At the PET-OMat-S (machine-learned potential) level, Sc₃Pd [Cmcm] shows a Hill-averaged shear modulus GH of 15.52 GPa, a Hill Young's modulus EH of 43.15 GPa, a ν_VRH of 0.390, a longitudinal wave velocity of the polycrystalline aggregate of 4.341 km s⁻¹, a polycrystalline shear wave velocity of 1.842 km s⁻¹ and a θD from elastic constants of 221.6 K.
At the DFT-r2SCAN level, Cr₄BC [I422] (+1.6% biaxial (001) strain at constant perpendicular cell length) (remark: doubtful) shows a total energy per atom referenced to zero strain of 10.89 meV per atom.
At the DFT-r2SCAN level, CrTiN₂ [Cm] shows a magnetic moment per atom of 0.00 μB/atom.
According to DFT-PBEsol, LiYbPb [P6̄m2] has a density of states N(E) averaged over approximately EF ± 0.2 eV of 0.367 states/eV per atom.
At the MACE-MPA-0 (machine-learned potential) level, Ba₄RhAu [C2/m] shows a heat of formation of -0.37 eV atom⁻¹.
At the DFT-PBEsol level, HfNb3N2 [P4mm] (remark: without LO-TO splitting) shows a top zone-centre optical mode of 643 1/cm.
At the DFT (LDA) level, MgCdZn₂O₄ [R3m] (under biaxial strain of +3% in the (112̄0) plane) shows an effective mass of electrons of 0.14 mₑ.
At the DFT-PBEsol level, KLaTe₄ [P4/nbm] shows a bulk modulus B of 26 GPa.